Computed values

1. one Sn adatom on free-standing monolayer 1H-MoS₂ with one Mo replaced by Re: HSE06+rVV10 on r2SCAN+rVV10 geometries (remark: not checked against measurements; a trap on the path costs more to leave) trans-sheet penetration energy barrier measured from the as-landed position 4.34 eV
2. isolated Sr atom on substrate-free 1T-TiS₂ single layer with a cross-layer S vacancy pair on nearest-neighbour top and bottom sites: rev-vdW-DF2 on r2SCAN+rVV10 geometries (remark: not checked against measurements; the empty opening is metastable) trans-sheet penetration energy barrier measured from the as-landed position 1.75 eV
3. one H atom on free-standing monolayer h-BN with a six-atom hole (one ring) whose 6 rim atoms each carry one H: HSE06-D3(BJ) on r2SCAN+rVV10 geometries (remark: r2SCAN+rVV10 missed the one such barrier measured; a lower path may be missing; changing places with one of the sheet's atoms may be far easier; changing places with one of the sheet's atoms is probably far easier; partly strain, at r2SCAN+rVV10's lattice constant) energy barrier from its landing spot through the sheet to the opposite side 0.48 eV, transition-state energy for permeation relative to the free atom 0.19 eV, through-sheet TS energy relative to ½ H₂ 2.45 eV, transmission transition-state energy referenced to the adsorbed atom on the undefected layer 0.22 eV
4. single Se atom on a pristine freestanding 1H-WS₂ monolayer: rev-vdW-DF2 on r2SCAN+rVV10 geometries (remark: r2SCAN+rVV10 missed the one such barrier measured; bonds of the sheet break open; new bonds form within the sheet; the atom probably desorbs more easily than it passes; partly strain, at r2SCAN+rVV10's lattice constant) energy barrier from its landing spot through the sheet to the opposite side 7.15 eV
5. one Ca atom on a free-standing 1H-WS₂ sheet missing one complete WS_6 trigonal prism: RPBE on r2SCAN+rVV10 geometries (remark: not checked against measurements; the empty opening is metastable; leaving the opening costs more) trans-sheet penetration energy barrier measured from the as-landed position 0.72 eV
6. one Cr atom on free-standing pristine monolayer 1H-WSe₂, at 4% biaxial tension: HSE06+rVV10 on r2SCAN+rVV10 geometries (remark: not checked against measurements; the top is a crossing of two electronic states) trans-sheet penetration energy barrier measured from the as-landed position 1.14 eV, penetration barrier through the sheet from the most stable site 0.80 eV
7. one Zn atom on free-standing monolayer 1H-WSe2 with a vacancy of one W and three of its Se neighbours (cut from the upper face): rev-vdW-DF2 on r2SCAN+rVV10 geometries (remark: not checked against measurements; leaving the opening costs more) through-layer migration barrier for an atom landing on the upper face, relative to its landing site 0.36 eV, out-of-plane diffusion barrier across the sheet from the bottom side, from the landing site 0.19 eV
8. one In atom on free-standing pristine graphene, at 4% biaxial tension: r2SCAN+rVV10 (remark: not checked against measurements) trans-sheet penetration energy barrier measured from the as-landed position 10.45 eV
9. Nb single atom + V_S(top) in free-standing 1T-TiS₂ monolayer: rev-vdW-DF2 on r2SCAN+rVV10 geometries (remark: not checked against measurements; a trap on the path costs more to leave; assumes that the spin changes freely) through-layer migration barrier for an atom landing on the upper face, relative to its landing site 0.55 eV, out-of-plane diffusion barrier across the sheet from the bottom side, from the landing site 1.26 eV
10. single Si atom on free-standing graphene, V6 vacancy (one missing hexagon): HSE06-D3(BJ) on r2SCAN+rVV10 geometries (remark: r2SCAN+rVV10 missed the one such barrier measured; the top is no saddle, but the path's highest minimum; only between two bound sites, not for getting free; leaving the opening costs more; partly strain, at r2SCAN+rVV10's lattice constant) energy barrier from its landing spot through the sheet to the opposite side 0.00 eV
11. one V atom on free-standing monolayer 1H-MoSe2 with a vacancy of one Mo and all its six Se neighbours: HSE06+rVV10 on r2SCAN+rVV10 geometries (remark: not checked against measurements; the top is a crossing of two electronic states; the empty opening is metastable; a trap on the path costs more to leave; leaving the opening costs more) trans-sheet penetration energy barrier measured from the as-landed position 0.08 eV
12. one zirconium atom on an unsupported GaS monolayer with one sulfur vacancy on the upper side: r2SCAN+rVV10 (remark: not checked against measurements; may not be converged; a trap on the path costs more to leave; from below, a trap on the path costs more to leave; leaving the opening costs more) through-layer migration barrier for an atom landing on the upper face, relative to its landing site 1.37 eV, out-of-plane diffusion barrier across the sheet from the bottom side, from the landing site 0.20 eV
13. lone calcium adatom on suspended monolayer 1H-WSe₂ with one oxygen dopant replacing an Se atom of the upper face: r2SCAN+rVV10 (remark: not checked against measurements; assumes that the spin changes freely) through-layer migration barrier for an atom landing on the upper face, relative to its landing site 4.59 eV, out-of-plane diffusion barrier across the sheet from the bottom side, from the landing site 3.56 eV
14. one Si atom on free-standing pristine monolayer h-BN: rev-vdW-DF2 on r2SCAN+rVV10 geometries (remark: r2SCAN+rVV10 missed the one such barrier measured; bonds of the sheet break open; the atom probably desorbs more easily than it passes; assumes that the spin changes freely; partly strain, at r2SCAN+rVV10's lattice constant) energy barrier from its landing spot through the sheet to the opposite side 5.12 eV
15. lone cadmium adatom on suspended monolayer 1H-TaS₂ with one oxygen dopant replacing an S atom of the upper face: r2SCAN+rVV10 on rev-vdW-DF2 geometries (remark: not checked against measurements; noisy, as this method makes the sheet falsely magnetic) through-layer migration barrier for an atom landing on the upper face, relative to its landing site 3.92 eV, out-of-plane diffusion barrier across the sheet from the bottom side, from the landing site 3.98 eV
16. one H atom on free-standing monolayer 1H-WSe2 with one Se vacancy in the upper face: HSE06-D3(BJ) on r2SCAN+rVV10 geometries (remark: r2SCAN+rVV10 missed the one such barrier measured; the highest hop lies on one face, not in the crossing; partly strain, at r2SCAN+rVV10's lattice constant) activation energy for crossing the sheet downward from its landing site 2.53 eV, penetration barrier from the lower side, relative to the initially adsorbed state 0.39 eV, transition-state energy for permeation relative to the free atom -0.16 eV, through-sheet TS energy relative to ½ H₂ 2.10 eV
17. one Pb atom on suspended single-layer 1H-MoTe₂ with two vertically aligned Te vacancies, one per face: HSE06+rVV10 on r2SCAN+rVV10 geometries (remark: not checked against measurements; leaving the opening costs more) trans-sheet penetration energy barrier measured from the as-landed position 0.85 eV